1. shorted PbTiO₃-based FeCAP (P4mm phase, (001) orientation) with Pt(001) electrodes, 17 cation planes thick, ending in PbO, at -3% biaxial strain, fcc Pt strained to fit the film, abrupt single-domain model, planes counted from the interface that the polarization points away from: r2SCAN+rVV10 (remark: not checked against measurements) out-of-plane polar cation-anion offset in cation plane 1 0.55 Å, out-of-plane polar cation-anion offset in cation plane 2 0.47 Å, out-of-plane polar cation-anion offset in cation plane 3 0.66 Å, out-of-plane polar cation-anion offset in cation plane 4 0.48 Å, out-of-plane polar cation-anion offset in cation plane 5 0.67 Å, out-of-plane polar cation-anion offset in cation plane 6 0.48 Å